First-principles data

Compound & Symmetry & System & Method & Remark & Result \\
\hline
monoclinic C10H12N2 & Cc & - & rVV10 & without LO-TO splitting & highest-frequency Γ mode without LO–TO splitting 3106 cm-1 \\
SbBSe & R-3m & - & r²SCAN & doubtful: it includes the strain energy of another functional's geometry & E_f 0.53 eV/atom \\
tetragonal Fe4IrNiSi2 (iron iridium nickel silicide) & P-4m2 & - & DFT-LDA & - & volume per atom 11.0 Å3/atom \\
rhombohedral W2CoAl3 intermetallic & R-3m & - & EAM (force field) & doubtful: it relaxed to a cell whose proportions differ from the given one's by over 8% & elastic tensor component C44 61.40 GPa; Poisson's ratio (Voigt–Reuss–Hill average) 0.349; longitudinal sound velocity v_l (polycrystalline) 5.344 km/s; polycrystalline transverse sound velocity 2.575 km/s; Debye temperature derived from elastic moduli 347.2 K \\
orthorhombic FeCoSi (iron cobalt silicide) & Pnma & (010) in-plane biaxial strain of +2.4% & HSE & - & N(E) within ~0.4 eV of E_F 0.334 states/eV per atom; spin polarization ratio near the Fermi energy -35.09 %; maximum atom-resolved spin moment 2.784 μB \\
orthorhombic Hg2MgO3 (mercury magnesium oxide) & Cmc21 & - & r²SCAN & - & volume per atom 15.5 Å3/atom \\
rhombohedral CoAgSn6 intermetallic & R-3 & - & PET-OMat-S (machine-learned potential) & - & elastic tensor component C44 21.05 GPa; Poisson's ratio (Voigt–Reuss–Hill average) 0.363; longitudinal sound velocity v_l (polycrystalline) 3.062 km/s; polycrystalline transverse sound velocity 1.419 km/s; Debye temperature derived from elastic moduli 163.2 K \\
tetragonal Bi1 N1 S2 U2 & P-4m2 & - & rVV10 & - & total magnetic moment per atom 0.88 μB/atom \\